[r2SCAN meta-GGA] Ce2PuS6 (Immm): E_f = -1.95 eV/atom
[r2SCAN meta-GGA] Zr3Co2NiAl3 (P-62m): E_f = -0.59 eV/atom
[r2SCAN+rVV10] HgAs2 (P21/c): E_f = 0.06 eV/atom
[r2SCAN+rVV10] Ag2PuI6 (R3): E_f = -0.73 eV/atom
[r2SCAN+U] Rb4CuPu3O12 (P1): E_f = -2.28 eV/atom
[r2SCAN meta-GGA] TiAuGa2 (P4/mmm): E_f = -0.42 eV/atom
[r2SCAN meta-GGA] Mg3SeO6 (R-3): E_f = -2.12 eV/atom
[r2SCAN meta-GGA] HfTaGe (P4/nmm): E_f = -0.62 eV/atom
[r2SCAN+rVV10] AgAuSb4 (P21/c): E_f = 0.04 eV/atom
[r2SCAN+U] Mn2OF3 (Imma): E_f = -2.64 eV/atom
[r2SCAN meta-GGA] Zr6NiGa2 (P-62m): E_f = -0.44 eV/atom
[r2SCAN+rVV10] Rb2NpCl2F4 (C2/m): E_f = -3.12 eV/atom